Calculated properties

[Ru(NH₃)₃(H₂O)₄]⁴⁺ in aqueous solution, capped trigonal prism (CTP), spin singlet
functional: B3LYP-D4/C-PCM with no outer waters
shortest Ru–ammonia bond: 2.083 angstrom
longest Ru–NH3 bond length: 2.110 angstrom
shortest Ru–OH2 bond length: 2.044 angstrom
d_max(Ru–OH2): 2.167 angstrom